[PBE+U] HfTiO4 [P-4m2]: mean atomic volume = 11 Å³/atom
[PBE+U] BaHoVO4 [Aem2]: mean atomic volume = 14 Å³/atom